DFT (r2SCAN) gives F on O's site in amorphous InGaZnO4 (cooled at 3 K/ps) (remark: a learned potential made the glass; not checked against measurements) a site-to-site standard deviation of the oxygen vacancy filling energy (from ½F2, charge +2 → +1, E_F at the conduction band minimum) of 0.59 eV.